Calculations on the homogeneous gas reaction Ga(C2H5)3 + NH2 → Ga(CH3CH)(C2H5)2 + NH3 (abstraction route) with ωB97X-D3(BJ) yield a Hirshfeld charge q(Ga) in the first product of 0.46 e, a N-H bond length in the second product (bond formed by the reaction) of 1.01 Å, a Mayer bond order of the new N-H bond in the second product of 1.00 and a Hirshfeld charge of the nitrogen atom in the second product of -0.33 e.